DFT results

## HfTi7 intermetallic (Im-3m), (310)-oriented surface
DFT-r2SCAN results
remark: perhaps lowered by a distortion
surface energy: 1.86 J/m2

## silver indium sulfide AgInS2 (Pna2_1), (011)-oriented surface
DFT-r2SCAN results
surface energy: 0.45 J/m2

## sodium lithium iodide NaLi7I8 (Fm-3m), (110)-oriented surface
DFT-r2SCAN results
surface energy: 0.16 J/m2

## (01-11) BeScPS surface (P3m1)
r²SCAN+rVV10 results
remark: may be polar
surface energy: 0.97 J/m2

## Ti3Mn8Sn5 (Pm-3m), (210) surface
DFT-r2SCAN results
surface energy: 1.18 J/m2

## (10-12) Tl6Se2S surface (P-3)
r²SCAN+rVV10 results
surface energy: 0.32 J/m2

## MnFe2 intermetallic (Cmcm), (130)-oriented surface
DFT-r2SCAN results
surface energy: 1.85 J/m2

## lutetium yttrium cobalt carbide LuYCo2C2 (Pmmm), (001)-oriented surface
DFT-r2SCAN results
surface energy: 2.14 J/m2

## (110) fluorite-type Al2Pt surface
DFT-r2SCAN results
surface energy: 1.50 J/m2

## (201) PBrCl4 surface (P4/nmm)
r²SCAN+rVV10 results
surface energy: 0.18 J/m2

## (10-11) HgAsO3 surface (P-31m)
r²SCAN+rVV10 results
surface energy: 0.63 J/m2

## sodium molybdenum nitride Na3MoN3 (Pc), (010)-oriented surface
DFT-r2SCAN results
surface energy: 0.58 J/m2